Calculated properties

[r2SCAN+rVV10] isolated slab with 5 metal-atom layers built from bulk P21/c HfO2 in the (111) orientation, 3 HCl adsorbed on each surface per 49 Å² cell (remark: not checked against measurements): cation interlayer distance d_1,2, counted from the surface and averaged over the two sides of the slab = 2.827 Å, cation interlayer distance d_2,3, counted from the surface and averaged over the two sides of the slab = 2.821 Å